Simulation summary

Crystal; Symmetry; System; experimental value; Method; Remark; Result
alpha-cristobalite SiO2; P41212; (001) surface, 7.0 Å film; SiO2 (phase not stated): mean surface energy = 0.307 J/m² (silica); PET-MAD-S 1.6 (machine-learned potential); -; surface energy 2.2 J/m²
ZrNi5As; P4/mmm, tetragonal; -; -; HISS; -; density of states within about 0.4 eV of the Fermi level 0.299 states/eV per atom
Sc6ZnBi2; P-62m, hexagonal; -; -; LDA; -; density of states within about 0.4 eV of the Fermi level 1.382 states/eV per atom
Y8SiAs4S3; R-3m, rhombohedral; Bi(As) (site 1 of 2), 1 in 8; -; PBEsol; -; substitution energy 1.8 eV
In3Al2AsSb4; C2, monoclinic; -; -; HSE06; -; "computed widest gap near the Fermi level 0.972 eV; computed gap between filled and empty levels 0.972 eV"
Rb2LiCrI6; P-3m1, trigonal; (10-10) slab, 6.8 Å film; -; HISS; -; ionization potential 6.3 eV
Sr5CaO6; C2/m, monoclinic; (010) slab, 5.4 Å film; -; LDA; -; computed band gap 1.0 eV
Cr9Ru4; R-3m; Co substituting for Ru (16-fold site), 1 in 16; -; PBEsol; -; density of states within about 0.4 eV of the Fermi level 1.085 states/eV per atom
K2As3; Fmmm, orthorhombic; Ba(K) (8-fold site), 1 in 12; -; AM05; doubtful: it includes the strain energy of another functional's geometry; substitution energy -0.7 eV
Pt; -; film with its surfaces parallel to the (111) planes, about 9 Å thick, with Pd for the outermost Pt; -; PBEsol; -; density of states within about 0.2 eV of the Fermi level 2.053 states/eV per atom
Zn2GaPN4; I-4, tetragonal; (100) slab, 6.7 Å film; -; vdW-DF2; doubtful: the cell's symmetry or starting geometry may have kept it from a lower structure; ionization potential 6.5 eV
Mn14FeCo; P4/mmm, tetragonal; neutral V(Mn) (site 4 of 5), 32-atom cell; -; PBEsol; doubtful; "density of states within about 0.4 eV of the Fermi level 1.361 states/eV per atom; spin polarisation near the Fermi level 8.21 %; net spin moment of the cell 1.628 μB; largest spin moment on one atom 1.405 μB"